With r²SCAN, we obtain for monoclinic Ce$_4$CNH$_2$ [P2/m] a states at the Fermi level per eV per atom of its element (Ce 5d) of 0.45, a states at the Fermi level per eV per atom of its element (Ce 4f) of 1.41, a states at the Fermi level per eV per atom of its element (C 2p) of 0.097, a states at the Fermi level per eV per atom of its element (N 2p) of 0.052 and a states at the Fermi level per eV per atom of its element (H 1s) of 0.002.
With r²SCAN, we obtain for tetragonal MgNiBN [P4/nmm] a states at the Fermi level per eV per atom of its element (Ni 3d) of 0.23, a states at the Fermi level per eV per atom of its element (B 2p) of 0.072 and a states at the Fermi level per eV per atom of its element (N 2p) of 0.081.